Computed values

formula; symmetry; method; ΔHf [eV/atom]; expt.
V4O7; P-1; HSE06 hybrid DFT; -2.68; formation enthalpy = -2663.6 kJ/mol (298 K)